compound & space group & theory & result \\
\hline
(11$\bar{3}$) TmPt$_3$Si$_2$ surface & C2/m, monoclinic & r²SCAN & electron work function 4.56 eV \\
Sr$_2$Ag$_3$In & Cm, monoclinic & r²SCAN & incompressibility 44 GPa \\